Computed values

HSE06 hybrid DFT gives LaAlP₂ (Pnma) a calculated band gap of 0.4 eV.